First-principles data

Task: estimate the HSE result for a Mg–S defect pair (MgHf–SO) in monoclinic HfO<sub>2</sub> [P2<sub>1</sub>/c].
Answer: binding energy for Mg<sub>Hf</sub> (q = -2) + S<sub>O</sub> (q = +4) ⇌ (Mg<sub>Hf</sub>–S<sub>O</sub>) (q = +2) (energy released on pairing) 4.22 eV, binding energy for Mg<sub>Hf</sub> (q = -2) + S<sub>O</sub> (q = +2) ⇌ (Mg<sub>Hf</sub>–S<sub>O</sub>) (q = 0) (energy released on pairing) 2.09 eV and binding energy for Mg<sub>Hf</sub> (q = -2) + S<sub>O</sub> (q = 0) ⇌ (Mg<sub>Hf</sub>–S<sub>O</sub>) (q = -2) (energy released on pairing) 0.94 eV